First-principles data

[TM] Mo2NiPt (space group Pmm2), at 2 GPa: N(E) within ~0.2 eV of EF = 0.798 states/eV per atom, average Fermi velocity = 3.335 10⁵ m/s
[PBEsol+SOC] CoCu6 (space group R-3): N(E) within ~0.2 eV of EF = 0.719 states/eV per atom, highest spin magnetic moment among all atomic sites = 1.369 μB, maximum absolute m_orb over all atomic sites = 0.107 μB
[GGA-PBEsol] IrNi3Si2 (space group P-6m2): N(E) within ~0.2 eV of EF = 0.567 states/eV per atom
[DFT-LDA] Sn3S3Se2Te (space group P3m1): N(E) within ~0.2 eV of EF = 0.167 states/eV per atom
[r²SCAN+SOC] Heusler Co2MnGa (space group Fm-3m): N(E) within ~0.2 eV of EF = 0.698 states/eV per atom, highest spin magnetic moment among all atomic sites = 3.041 μB, maximum absolute m_orb over all atomic sites = 0.013 μB, energy relative to the P4/mmm (form 1) phase = -53.85 meV/atom; vs expt.: ordered moment 3 μB (L21, for Mn)
[AM05] HfZr4N5 (space group I4/mmm), +2.4% biaxial strain in the (001) plane: N(E) within ~0.2 eV of EF = 0.345 states/eV per atom
[GGA-PBEsol] NbCr3C2N2 (space group C2/m): N(E) within ~0.2 eV of EF = 0.328 states/eV per atom
[mBEEF] La2Lu2Ge2O (space group I4/mmm): N(E) within ~0.2 eV of EF = 0.939 states/eV per atom
[rMS-RPBEl] Ba2Co3Sb2O2 (space group I4/mmm): N(E) within ~0.2 eV of EF = 0.476 states/eV per atom, spin polarisation of the electronic states near the Fermi level = -6.85 %
[optB88-vdW] Hf5ZrC2 (space group C2), at the lattice parameters of Hf5ZrO2: N(E) within ~0.2 eV of EF = 0.757 states/eV per atom
[GGA-PBEsol] Dy3Li3Si2Ge (space group P-62m), on the lattice of Dy3Ag3Si2Ge: N(E) within ~0.2 eV of EF = 2.651 states/eV per atom, spin polarisation of the electronic states near the Fermi level = -89.27 %, highest spin magnetic moment among all atomic sites = 4.769 μB
[DFT-LDA] zinc-blende TaN (space group F-43m): N(E) within ~0.2 eV of EF = 0.640 states/eV per atom, average Fermi velocity = 4.105 10⁵ m/s, total energy with respect to the WC structure type = 570.3 meV/atom
[r2SCAN meta-GGA] V4InAlC2 (space group P-6m2), pressure: 3 GPa: N(E) within ~0.2 eV of EF = 0.600 states/eV per atom
[vdW-DF-cx] W2CoPtNi2 (space group P4mm): N(E) within ~0.2 eV of EF = 1.110 states/eV per atom, spin polarisation of the electronic states near the Fermi level = -32.41 %, highest spin magnetic moment among all atomic sites = 1.141 μB
[GGA-PBEsol] ScZrBi (space group P4/nmm): N(E) within ~0.2 eV of EF = 0.920 states/eV per atom, Voigt–Reuss–Hill shear modulus = 29.11 GPa, isotropic Young's modulus in the Voigt–Reuss–Hill (VRH) scheme = 78.27 GPa, C11 = 97.18 GPa, C12 = 75.85 GPa, C13 = 65.54 GPa
[GGA-PBEsol] AgInSeTe (space group R3m), +2.4% (0001) biaxial strain, out-of-plane dimension fixed: N(E) within ~0.2 eV of EF = 0.285 states/eV per atom, strain-induced change in total energy = 11.31 meV/atom, avg. in-plane stress (+ = tension) = 2.529 GPa
[rev-vdW-DF2] CaIrGaSn (space group Cmc2_1), pressure: 1.5 GPa: N(E) within ~0.2 eV of EF = 0.474 states/eV per atom
[MS-B86bl] Ir3Ni (space group P4/mmm): N(E) within ~0.2 eV of EF = 0.964 states/eV per atom, average Fermi velocity = 4.683 10⁵ m/s
[r²SCAN+SOC] Ta4AlW5 (space group P4/mmm), +1.2% biaxial strain in the (100) plane: N(E) within ~0.2 eV of EF = 0.665 states/eV per atom
[rVV10] NbW2Te6 (space group Cm): N(E) within ~0.2 eV of EF = 0.505 states/eV per atom
[MN15-L] L12 TiAl3 (space group Pm-3m), biaxial ε∥ = +1.5%, (001) plane: N(E) within ~0.2 eV of EF = 0.552 states/eV per atom, average Fermi velocity = 5.385 10⁵ m/s
[PBEsol+SOC] Co2Cu7 (space group P-31m): N(E) within ~0.2 eV of EF = 0.561 states/eV per atom, highest spin magnetic moment among all atomic sites = 1.509 μB, maximum absolute m_orb over all atomic sites = 0.088 μB
[GGA-PBEsol] TiAu6Sn (space group C2/m): N(E) within ~0.2 eV of EF = 0.494 states/eV per atom
[DFT-LDA] D019 Ti3In (space group P63/mmc), +1% biaxial strain in the (0001) plane: N(E) within ~0.2 eV of EF = 1.057 states/eV per atom
[vdW-DF3-opt2] La2Ni4AuSi3 (space group P-4m2): N(E) within ~0.2 eV of EF = 0.688 states/eV per atom
[DFT-LDA] UMn2Ge2 (space group I4/mmm): N(E) within ~0.2 eV of EF = 2.018 states/eV per atom, spin polarisation of the electronic states near the Fermi level = 34.17 %, highest spin magnetic moment among all atomic sites = 1.482 μB
[MS-B86bl] Ca2Au2Ga3Al (space group Cm), +2.4% uniaxial strain along [100]: N(E) within ~0.2 eV of EF = 0.286 states/eV per atom
[rVV10] Ni2CuSe6 (space group C2/m): N(E) within ~0.2 eV of EF = 0.520 states/eV per atom
[r2SCAN meta-GGA] Hg5S2Se2Te (space group C2/m): N(E) within ~0.2 eV of EF = 0.312 states/eV per atom
[HSE06 hybrid DFT] Ca2Ag2GaSn3 (space group Cm), pressure: 0.5 GPa: N(E) within ~0.2 eV of EF = 0.311 states/eV per atom
[SCAN] Ti4RuAu (space group P4/mmm): N(E) within ~0.2 eV of EF = 0.576 states/eV per atom
[r2SCAN meta-GGA] HgIn7 (space group Fm-3m): N(E) within ~0.2 eV of EF = 0.362 states/eV per atom